DFT results

calcium dibromide in C2/c, #15
functional: r2SCAN
static dielectric constant κ: 5.5

Cr2TeO6 in P42/mnm
functional: PBE
magnetic moment per atom: 0.00 μ_B/atom

Hf(SeO3)2 in P21/c
functional: r2SCAN+rVV10
density ρ: 5.15 g cm⁻³
formation energy with respect to competing phases: 34 meV per atom
cohesive energy: 5.05 eV per atom

intermetallic Fe2CoIr in Imm2, #44
functional: r2SCAN+rVV10
E_form: -0.15 eV per atom

lanthanum terbium oxide LaTb3O6 in R3, #146
functional: r2SCAN
remark: 4f levels left out
calculated band gap E_g: 4.62 eV

sodium cadmium chromium fluoride NaCdCrF5 in Pmmm, #47
functional: r2SCAN+U
magnetic moment per atom: 0.00 μ_B/atom

EuPSO7 in P1, #1
functional: r2SCAN
remark: the magnetic order is undecided
largest atomic magnetic moment: 5.94 μ_B
μ_0M: 0.47 T
E(lowest non-FM order) − E(FM): 0.0 meV per magnetic atom

K2GeSi in C2/c
functional: r2SCAN
atomic volume: 31.9 Å³/atom

C5H2NBrCl4 in P1, #1, NSP calculation
functional: r2SCAN+D4
atomic volume: 18.4 Å³/atom

Tl4Ca3Mn2S7 in P3m1
functional: r2SCAN
atomic volume: 26.1 Å³/atom

intermetallic PdCd4 in Im-3m, #229
functional: r2SCAN
E_form: -0.18 eV per atom

cubic sodium trifluorozincate
functional: PBE
magnetic moment per atom: 0.00 μ_B/atom

LiOH·H2O in Pm
functional: r2SCAN+rVV10
density ρ: 1.57 g cm⁻³
formation energy with respect to competing phases: 20 meV per atom
cohesive energy: 3.76 eV per atom
expt.: LiOH(H2O) (monoclinic, C2/m): density 1.51 g/cm³

BaAg2O2 in I41/amd
functional: HSE06
E_form: -1.13 eV per atom

RhTe6Cl3 in R-3c, #167
functional: r2SCAN+rVV10
atomic volume: 31.8 Å³/atom

BiSbSi2Se6 in R3, #146
functional: rev-vdW-DF2
magnetic moment per atom: 0.00 μ_B/atom